Simulation summary

formula; symmetry; method; crystallographic density Dx [g/cm3]; E_compound − E_competing phases [meV atom⁻¹]; cohesive energy [eV/atom]; DOS(EF) [per eV per atom]
C3 Ta1 Ti2; Pnma; r2SCAN; 8.25; -2; 7.64; 0.25
Ga5 Mg2; I4/mmm; r2SCAN; 5.09; -10; 2.65; 0.23